KAgReBr6 (P312) by TM -> net magnetic moment 0.3 μB per atom
BaVF6 (R-3m), (11-20) surface, 3.7 Å film by DFT-PBEsol -> net magnetic moment 0.1 μB per atom
FeCo2 (P-3m1), (10-10) surface plane, 10.2 Å thick film by DFT-r2SCAN -> net magnetic moment 2.3 μB per atom
L12 MnNi3 (Pm-3m), (311) surface, 6.3 Å film by DFT-HSE06 -> net magnetic moment 1.6 μB per atom
CrAl12 (Im-3), (001) surface, 3.7 Å film by DFT-r2SCAN (remark: doubtful) -> net magnetic moment 0.4 μB per atom
NiAgCu3 (R3m), (11-20) surface plane, 3.9 Å thick film by r2SCAN+rVV10 -> net magnetic moment 0.2 μB per atom
FePd4CoPt3 (Cm) by DFT-HSE06 -> net magnetic moment 0.9 μB per atom
Ba3Zn2NiO6 (C2) by DFT-r2SCAN -> net magnetic moment 0.2 μB per atom
TiMn2Al (Fm-3m), (110) surface, 8.3 Å film by DFT-r2SCAN (remark: doubtful) -> net magnetic moment 1.2 μB per atom
TlCrOsO6 (P312) by PBEsol+SOC -> net magnetic moment 0.3 μB per atom
RuFe2Al3 (P4/mmm) by DFT-r2SCAN -> net magnetic moment 0.5 μB per atom
PuAl4 (Imma), (100) surface plane, 8.8 Å thick film by DFT (LDA) (remark: not the ground state) -> net magnetic moment 1.1 μB per atom
CoO8Cl2 (R-3) by DFT-r2SCAN -> net magnetic moment 0.3 μB per atom
Mn3Zn2Ga2 (C2/m), (100) surface plane, 13.4 Å thick film by DFT-r2SCAN -> net magnetic moment 1.4 μB per atom
Fe4PtNi (Pmmm), (110) surface plane, 4.2 Å thick film by HSE12s -> net magnetic moment 2.5 μB per atom
CsCeS2 (R-3m), (11-20) surface, 4.2 Å film by vdW-DF-cx+SOC -> net magnetic moment 0.2 μB per atom
BaSrTiRuO6 (F-43m) by DFT-PBEsol (remark: doubtful: two programs disagree under PBEsol) -> net magnetic moment 0.2 μB per atom
NaLiCuF6 (P312), (11-20) surface plane, 5.0 Å thick film by HSE03 -> net magnetic moment 0.1 μB per atom
Fe2PtNi (R-3m), (11-20) surface, 6.5 Å film by DFT-r2SCAN -> net magnetic moment 1.9 μB per atom
TaCoNi (I4mm), (100) surface plane, 4.7 Å thick film by PBEsol+SOC -> net magnetic moment 0.2 μB per atom
NbFeP (Pnma), (010) surface plane, 7.1 Å thick film by DFT-PBEsol -> net magnetic moment 0.2 μB per atom
Mn2Rh2CoIrSi2 (P-4m2) by DFT-PBEsol -> net magnetic moment 1.2 μB per atom
Mn2CrCGe (I4/mcm), (100) surface plane, 7.8 Å thick film by DFT-PBEsol -> net magnetic moment 1.0 μB per atom
KMnSbI6 (P312), (11-20) surface plane, 15.1 Å thick film by DFT-HSE06 -> net magnetic moment 0.6 μB per atom